Calculated properties

According to r²SCAN on HSE06 geometries, the S–vacancy complex (S$_{\mathrm{C}}$–V$_{\mathrm{Si}}$) in 4H-SiC (No. 186) (4H polytype, charge +1, spin 3/2, on the hexagonal site of Si and the quasi-cubic site of C, about Cs symmetry, nucleus: Si with 4 C at 1.85 to 1.89 Å, 1.85 Å from the atom with the most spin, mean of 2 alike) (remark: a state with opposed spins is lower; the ground state is unsure; the isotropic part lacks core polarization) has an isotropic ²⁹Si hyperfine parameter A$_{iso}$ of 10.9 MHz and an axial spin-dipolar term b of the ²⁹Si A-tensor (A∥ = a$_{iso}$ + 2b) of 0.15 MHz.
At the rev-vdW-DF2 level, the band of the antisymmetric Zn-F stretch of F bonded to two Zn (mixed with the antisymmetric Zn-O stretch of O bonded to four Zn; antisymmetric Zn-F stretch of F bonded to three Zn; 9 modes per cell) on fluorinated wurtzite ZnO(10-10), with 11.9 F per nm² (lateral cell size 1.3 nm²) (remark: not checked against measurements) shows an infrared intensity per cell for polarization perpendicular to the surface of 14 km/mol.
According to HSE06, the N–Sr complex (N$_{\mathrm{O}}$–Sr$_{\mathrm{Hf}}$) in HfZrO$_4$ (No. 7) (polar orthorhombic phase, Hf and Zr in alternate (001) planes, charge +2, spin 1/2, on the O site with 2 Hf and 1 Zr at a mean 2.11 Å, about C1 symmetry, nucleus: O with 2 Zr at 2.03 to 2.17 Å and 1 Hf at 2.14 Å, 2.59 Å from the atom with the most spin) has an isotropic ¹⁷O HFCC of -1.61 MHz, an anisotropic part b of the ¹⁷O hyperfine interaction (A∥ = a$_{iso}$ + 2b) of -1.79 MHz, an oxygen-17 quadrupole coupling constant (QCC) of 1.57 MHz, an EFG asymmetry parameter η of 0.29, a net spin within the atom's Voronoi cell of 0.009 electrons and a site-projected net spin of p character (PAW sphere) of 0.006 electrons.
At the r2SCAN level, a Zn atom (bonded to 4 O; 3.01 Å from the defect) at an O vacancy holding one H (charge -1; as H on metal; the missing O was bonded to 5 Zn; nearest metals Zn at 2.0 Å, Zn at 2.0 Å, Zn at 2.2 Å, Zn at 2.4 Å and Zn at 2.5 Å) in amorphous Ga-Zn oxide (Ga:Zn = 1:5) (remark: such values missed their lab check; a learned potential made the glass; it may ionize in a larger cell; metals trap two of the electrons, and in HSE06 such forms are almost never as stable as charge +1) shows a ⁶⁷Zn NMR quadrupolar coupling parameter C_Q of 33.1 MHz and an EFG asymmetry parameter η of 0.19.
According to rev-vdW-DF2, SiH$_3$SiHSiH$_3$ adsorbed on Ru/Si-terminated CsCl-type RuSi(110) precovered with 14.4 Si per nm² (simulation cell of 0.97 nm² in the surface plane) (remark: the surface itself rearranges) has a total net Bader charge summed over the adsorbate atoms of -0.05 e, an adsorption-induced work function change of 0.12 eV and a highest adsorbate normal-mode frequency (harmonic approximation) of 2146 cm⁻¹.
According to HSE06, Au at the Ga position (Au$_{\mathrm{Ga}}$) in InGaZnO$_4$ (No. 10) (Ga and Zn ordered in rows, charge -1, spin 1/2, about Cs symmetry, nucleus: O with 2 Zn at 1.90 Å, 1 Ga at 1.94 Å and 1 Au at 2.35 Å, 2.35 Å from the atom with the most spin) has an isotropic ¹⁷O HFCC of -28.9 MHz, an anisotropic part b of the ¹⁷O hyperfine interaction (A∥ = a$_{iso}$ + 2b) of -10.3 MHz, an oxygen-17 quadrupole coupling constant (QCC) of 0.78 MHz, an EFG asymmetry parameter η of 0.70, a net spin within the atom's Voronoi cell of 0.058 electrons and an atomic s spin population ρ$_s$ (PAW sphere) of 0.004 electrons.
At the r²SCAN+rVV10 level, the reaction HCl(g) → Cl(surface) + 1/2 H2(g) on bare Ta(110) following chlorine adsorption, 3.3 × 10¹⁴ cm⁻² Cl added (lateral cell area of 0.92 nm²) (remark: this method missed its lab check) shows an average reaction energy from zero to this coverage of -2.84 eV.
According to LDA, tetragonal (P42/nmc) HfO2 with La on 12.5% of the cation sites and compensating vacancies on 3.12% of the O sites, with the dopants filling adjacent cation planes in turn, normal to the polar phase's c axis (stress-free, Hf28La4O62 cell) (remark: the same calculation in r2SCAN+rVV10 missed its lab check; the polar phase is strongly distorted; the tetragonal cell is distorted, and is tetragonal only on average) has a ΔE relative to the polar Pca2_1 phase of -26.5 meV per formula unit.